Calculated properties

When a Zr atom (in C9H24N3Zr; bonded to 3 N, and to 3 O of the surface) of reacted Zr(NEtMe)4 (split into C9H24N3Zr (on O and Si) and C3H8N (on Si)) on amorphous SiO2 after drying, with 1.4 free OH/nm² and exposed, strained Si centers (adsorbate coverage of 0.69 per nm²) is calculated with HSE06 ΔSCF on r²SCAN+rVV10 geometries (remark: its lab check passed, but had no case like this; one small patch, and a learned potential made the glass; the surface is metastable, as it has a lower form; its calibration, in a metal, may not carry over; other products may be lower; less sure for a transition metal in a compound), the zirconium 3d5/2 ionisation energy referred to the adsorbate-free surface's vacuum level after calibration against a single measured line is 186.20 eV. We ran r²SCAN ΔSCF on r²SCAN+rVV10 geometries on a surface Zr atom (bonded to 6 O, and to O of the adsorbate; 1.6 Å below the adsorbate-free surface's top heavy atom) beside the adsorbed product of the step O-Hf(C5H5)(NMe2)2* + H2O → O-Hf(C5H5)(NMe2)(OH)* + HNMe2 (earlier: HfCp(NMe2)3 binds at O-H and loses NMe2 as HNMe2) on hydroxylated m-ZrO2(-111) at a bridging OH coverage of 4.5 nm⁻² (adsorbate coverage of 0.75 per nm²) (remark: its lab check passed, but had no case like this; its calibration, in a metal, may not carry over; the product may have lower forms; less sure for a transition metal in a compound) and found that its zirconium 3d5/2 ionisation energy referred to the adsorbate-free surface's vacuum level after calibration against a single measured line is 186.12 eV.